| compound | space group | method | remark | energy of mixing from BaTlSb and BaInSb in the P63mc structure [meV/atom] |
|---|---|---|---|---|
| Ba2TlInSb2 | Cm, No. 8 | HISS+SOC | doubtful: it includes the strain energy of another functional's geometry | 0.632 |